Simulation summary

At the PBEsol level, Fe2Pt3Ni (110) (P4/mmm) (7.6 Å thick film) shows a magnetic moment of 1.3 μB/atom.
At the r2SCAN-L level, FeCo4Pt5 (Pmmm) shows a magnetic moment of 1.2 μB/atom.